First-principles data

1. FePdPt3 (P-1): EAM (force field) Debye temperature from elastic constants 279.0 K
2. Li4SiGeS6 (Cm, #8): PET-MAD-S 1.6 (machine-learned potential) Debye temperature from elastic constants 334.0 K